Simulation summary

Within PBEsol, B2AsSb in No. 115 (uniaxially strained by -2.25% along [001], zero transverse strain) is found to have a total energy per atom referenced to zero strain of 5.881 meV/atom and a uniaxial normal stress (compression negative) of -5.319 GPa.
BC8 silicon (-1.6% (001) biaxial strain) was studied in WC, where its total energy per atom referenced to zero strain equals 5.597 meV/atom and its mean in-plane stress σ_∥ (positive = tensile) equals -3.180 GPa.
tin(II) sulfide in No. 36 (-3% (001) biaxial strain) was studied in rev-vdW-DF2, where its total energy per atom referenced to zero strain equals 8.658 meV/atom and its mean in-plane stress σ_∥ (positive = tensile) equals -1.897 GPa.
ZnMg3O4 in No. 187 (+3% uniaxial deformation along [11-20]) was studied in PBEsol, where its total energy per atom referenced to zero strain equals 2.680 meV/atom and its uniaxial normal stress (compression negative) equals 2.595 GPa.